Calculated properties

MoNi (P2/m, No. 10) was studied in PBE, where its average distance from the Mo site to its 12 nearest neighbors equals 2.670 angstrom.